Calculated properties

| Crystal | Theory | Remark | Dissociation energy D_0 [eV] |
|---|---|---|---|
| gas-phase dissociation WO2(OMe)⁻ → WO2 + OCH3⁻ | ωB97M-V//ωB97X-D3(BJ) | not checked against measurements; spin-contaminated | 5.49 |